DFT results

formula, case, method, remark, result
twofold-coordinated N with a dangling bond (bonded to two Si) near Si3N4/GaN interfaces on polar GaN faces, "3.3 Å into the amorphous Si3N4 from interface 1, the Ga face, (0001), of GaN against Si3N4, Fermi level at the VBM of GaN, against H2 molecules", r2SCAN, one site in one model; not checked against measurements, formation energy relative to the H-passivated site (q = 0) 2.37 eV
pristine p(2×2)-reconstructed Ge(100) with buckled dimers, "surface Ge atom (bonded to 3 Ge, and to O of the adsorbate; 0.7 Å below the adsorbate-free surface's top heavy atom) beside intact adsorbed MeOH, coverage 0.78 per nm²", HSE06 ΔSCF on r²SCAN+rVV10 geometries, a 3p hole stands in for the 3d one, Ge 3d5/2 XPS peak position on a binding-energy scale zeroed at the adsorbate-free surface's vacuum level and calibrated with one measured line 34.39 eV; Ge 3d5/2 core-level shift with respect to the substrate line 0.57 eV
wurtzite GaN with germanium substituted on 18.8% of cation sites and a compensating cation-vacancy concentration of 6.25% of cation sites, "stress-free, one quasi-random Ga36Ge9N48 cell, lowest unconstrained path found for polarization reversal in 48 formula units", r²SCAN+rVV10, -, transition-state volume per cation 22.89 Å^3; ratio of lattice constants c/a at the transition state 1.644; calculated energy gap (at the transition state) 1.6 eV
gaseous RhCl(NH2), name: amidochlororhodium, ωB97X-D3(BJ), a ground state's spin is unsure, Rh Hirshfeld charge 0.38 e; Cl Hirshfeld charge -0.31 e; Hirshfeld charge of the amido ligand -0.07 e; Hirshfeld spin population on the Rh atom 0.94; Hirshfeld spin population on the Cl atom 0.03; Hirshfeld spin population of the amido group 0.04